First-principles data

According to r2SCAN+rVV10, wurtzite AlN with Ca on 16.7% of the cation sites and Ti on 16.7% of the cation sites ((0001) film at -1% biaxial strain, one quasi-random Al32Ca8Ti8N48 cell, uniform polarization reversal through the layered hexagonal structure) has a volume per cation at the transition state of 20.60 Å^3, a c/a ratio at the saddle point of 1.428 and a calculated bandgap (at the transition state) of 0.85 eV.
According to LAK on r2SCAN+rVV10 geometries, HfS2 (P-3m1) with Ta on 2.08% of the Hf sites (3.1×10²⁰ cm⁻³) (bulk layered crystal, periodic array of neutral dopants, at the undoped r2SCAN+rVV10 lattice, no spin-orbit coupling) (remark: not checked against measurements; its carriers are neither clearly free nor bound) has a calculated centre of gravity of the majority-spin impurity band in the band gap above the top of the valence band of 1.47 eV, a calculated bottom of the majority-spin impurity band in the band gap, measured from the valence band maximum of 1.41 eV, a calculated top of the spin-up (majority) in-gap impurity band, referenced to the valence band top of 1.62 eV, an occupancy of the majority-spin in-gap impurity band of 73 %, a percentage tantalum character of the dopant-induced in-gap band in the majority spin channel of 40 % and a contribution of the atoms neighboring Ta to the majority-spin in-gap impurity band of 12 %.
At the HSE level, a regular germanium-germanium bond with extra hydrogen close to the interface between GeO2 and Ge(001) (model 2) (z = 0.0 Å into Ge, with z = 0 at interface 1) (remark: one site in one model) shows a net spin moment of the cell at charge -1 of 0.00 μB, a nearest-neighbour distance of the H atom (H–Ge), q = -1 of 1.545 Å and an IAO charge of the H atom, charge state -1 of -0.08 e.
At the HSE level, a B–Ga defect pair (B_Ga–Ga_As) in cubic gallium arsenide (charge -1, spin 1/2, about Cs symmetry, nucleus: As with 4 Ga at 2.45 to 2.51 Å, 3.95 Å from the atom with the most spin, mean of 2 alike) (remark: the isotropic part lacks core polarization; in a test radical the isotropic part was over 25% off the all-electron value) shows a Fermi contact hyperfine constant of ⁷⁵As of 103 MHz and a b(⁷⁵As) (anisotropic hf term, A∥ = a + 2b) of 27.2 MHz.
According to r²SCAN, vacancy-assisted Zr migration in V2AlC (vanadium aluminum carbide) (P6_3/mmc) (substitutional on the Al site, paired with V_Al) (remark: this method missed its lab check; an upper bound; diffusion in real samples may be far faster) has an activation energy for diffusion including the vacancy formation energy relative to bulk aluminum of 3.87 eV.
According to GGA-PBEsol, interstitial Ti in cubic BAs (F-43m) (in the lowest form on its migration path) (remark: not checked against measurements) has an isotropic elastic dipole in charge state +1 with the Fermi level at the VBM (positive for lattice expansion) of 14.3 eV.
At the r2SCAN+rVV10 level, a free-standing (110) film of 6 cation layers cut from tetragonal (P42/nmc) ZrO2 (indexed on a 3.6 × 3.6 × 5.2 Å cell, with 1 × (O added as a peroxide) on each face per 26 Å² cell) (remark: not checked against measurements; it may have no barrier to the lower form; only metastable) shows an excess energy over the most stable geometry identified for the same slab of 117 meV per cation.
At the HSE06-D3(BJ)//r2SCAN+rVV10 level, the ligand transfer F* + HCOOH → HCOO* + HF, which hands HCOO to a top Al atom (originally bonded to 2 O and 2 F) on amorphous Al2O3 with 7.2 F per nm² (1.11 nm² cell) (remark: not checked against measurements; one patch of a glass that a learned potential made; the ligand ends on another atom; the surface is metastable, as it has a lower form) shows an energy of reaction between the separated reactants and the separated products of 0.05 eV.
According to LC-ωPBE-D3(BJ)/SMD//B3LYP-D4, the aqueous cleavage of the Si-N bond of Si(NH2)3-NHSi(CH3)3 (a cluster model of SiCN) by water (helped by H3PO4) (3 further explicit waters, etchant at 1 mol/L, associative path) (remark: this method missed its lab check; no saddle was found, so a constrained structure stands in for it) has a G(TS3, Si-N breaking) − ΣG(isolated reactants) at 25 °C of -30.9 kJ/mol.
At the rev-vdW-DF2 on r2SCAN+rVV10 geometries level, one B atom on free-standing monolayer h-BN with a 21.8° tilt boundary of pentagons and heptagons, with B-B bonds (incident from the upper side and resting where it lands, relaxed defect with inequivalent faces) (remark: bonds of the sheet break open) shows a total m_spin of 1 μB.
At the r²SCAN level, an O atom (bonded to 2 Ga and 1 Zn; 3.23 Å from the defect) at an O vacancy with one H 3.6 Å away (charge -1; as H on metal; the missing O was bonded to 1 Ga and 3 Zn; the metals nearest to the vacant site are Zn at 1.2 Å, Ga at 1.6 Å, Zn at 2.4 Å, Ga at 3.0 Å and Ga at 3.5 Å) in amorphous phase of In-Ga-Zn-O with 1:3:2 cation stoichiometry (remark: such values missed their lab check; a learned potential made the glass; metals trap two of the electrons, and in HSE06 such forms are almost never as stable as charge +1; the sign means little, as η is near 1) shows an oxygen-17 quadrupolar coupling C_Q of -5.44 MHz and an EFG tensor asymmetry of 0.95.
According to r²SCAN, an O atom (bonded to 1 In, 1 Ga and 1 Zn; 2.89 Å from the defect) (the higher in coupling of 2 such) at an O vacancy (charge 0; the missing O was bonded to 4 Zn; nearest metals Zn at 1.6 Å, Zn at 1.6 Å, Zn at 1.7 Å, Zn at 2.1 Å and Ga at 3.5 Å) in amorphous phase of In-Ga-Zn-O with 5:1:6 cation stoichiometry (remark: such values missed their lab check; a learned potential made the glass) has an oxygen-17 quadrupolar coupling C_Q of 5.06 MHz and an EFG tensor asymmetry of 0.17.
At the r²SCAN level, an O atom (bonded to 2 In and 2 Ga; 3.35 Å from the defect) at an O vacancy holding one H (charge -1; as H on metal; the missing O was bonded to 1 In and 2 Ga; nearest metals Ga at 1.7 Å, In at 1.8 Å, Ga at 2.2 Å, Ga at 3.2 Å and Ga at 3.3 Å) in amorphous In-Ga oxide (In:Ga = 1:5) (remark: such values missed their lab check; a learned potential made the glass; metals trap two of the electrons, and in HSE06 such forms are almost never as stable as charge +1) shows an oxygen-17 quadrupolar coupling C_Q of -1.59 MHz and an EFG tensor asymmetry of 0.87.
According to RPBE, Ag at the Rh(111)‖3C-SiC(111) coincidence interface, SiC being Si-terminated (1 solute per 0.75 nm², 4:3 surface unit cell match, twist angle 30°, SiC strain 0.7% and 0.7%) (remark: not checked against measurements; an idealized interface, with no sites tried inside the SiC) has an impurity segregation energy from substitutional solution in bulk rhodium, energetically most favourable site (negative if bound) of -0.36 eV.
At the r2SCAN-D4/SMD//B3LYP-D4 level, the aqueous cleavage of the Si-H bond of SiH2(CH3)-H (a cluster model of hydrogen-rich SiC or SiCO) by HF (adduct-free direct pathway, 1 M etchant, 3 added explicit waters) (remark: this method missed its lab check) shows an activation free energy at 25 °C (largest rise from the reactants or any earlier minimum) of 85.8 kJ/mol and a log10 of the reaction rate per bond in 1/s from the Eyring equation at 25 °C with 1 M etchant of -2.2.
According to ωB97M-V/SMD//B3LYP-D4, the intermediate in the aqueous oxidation of the Si-Si bond of Si(OH)3-SiH2SiH3 (a cluster model of silicon) by HO2⁻ (3 further explicit waters, etchant at 1 mol/L, multistep oxidation; at this point: adduct) has a Wiberg index of the scissile Si–Si bond to the leaving group of 0.81, a q_IAO(central Si) of 1.54 e and an IAO atomic charge on the departing Si atom of 0.09 e.